{"compound": "Pb4SnSe2Te3", "space_group": "C2/m", "system": "(010) surface, 8.9 Å film", "method": "HISS", "electron affinity (EA) [eV]": 3.61}
{"compound": "trigonal BaO6PtTe", "space_group": "#149", "system": "(11-20) slab, 7.9 Å thick film", "method": "r²SCAN+rVV10", "remark": "doubtful: the cells may differ in a second way, such as a distortion that only some of them made, so their differences needn't come from the stated change", "electron affinity (EA) [eV]": 4.96}
{"compound": "Bi2SO6", "space_group": "C2/c", "system": "(001) surface, 15.6 Å film", "method": "DFT-HSE06", "electron affinity (EA) [eV]": 2.19}
{"compound": "trigonal AsBaTl", "space_group": "#156", "system": "(11-20) slab, 11.5 Å thick film", "method": "MGGAC", "electron affinity (EA) [eV]": 2.71}